DFT results

crystal	space group	system	functional	remark	quadrupole coupling eQVzz/h of ⁶⁹Ga [MHz]	net spin on the atom (in its Voronoi cell) [electrons]
alpha-GaN	-	nearest-neighbor H$_{\mathrm{i}}$–V$_{\mathrm{Ga}}$ pair, charge +1, spin 3/2, about Cs symmetry, nucleus: Ga with 4 N at 1.93 to 1.95 Å, 1.95 Å from the atom with the most spin, mean of 2 alike	r2SCAN on HSE06 geometries	a state with opposed spins is lower; the ground state is unsure	11.1	-0.005
InGaZnO$_4$	P2/m, No. 10	Mn$_{\mathrm{Ga}}$, Ga and Zn ordered in rows, charge +2, spin 1, about Cs symmetry, nucleus: Ga with 5 O at 1.85 to 2.09 Å, 3.35 Å from the atom with the most spin, mean of 2 alike	r2SCAN on HSE06 geometries	-	29.6	0.001
monoclinic Ga$_2$O$_3$	-	nearest-neighbor V$_{\mathrm{Ga}}$–Si$_{\mathrm{Ga}}$ pair, charge -1, spin 1/2, on the Ga site with 4 O at a mean 1.84 Å and the Ga site with 4 O at a mean 1.84 Å, about Cs symmetry, nucleus: Ga with 6 O at 1.91 to 2.05 Å, 2.05 Å from the atom with the most spin, mean of 2 alike	PBEsol on HSE06 geometries	this charge is never the stable one	10.3	-0.004